Simulation summary

a fit to the RPA's screening (on r²SCAN's bands) run on monoclinic K2CdSnO4 in C2 finished: inverse range of the screening = 1.33 Å⁻¹
r²SCAN+rVV10 run on monoclinic CuSn2Sb3(13-1) surface in Cc finished: surface energy = 0.62 J/m²
r2SCAN run on tetragonal Rh2Pt3 in I4/mmm finished: volume = 14.7 Å³ per atom
r²SCAN+rVV10 run on CoHg8As7P8 in P1 finished: volume = 23.2 Å³ per atom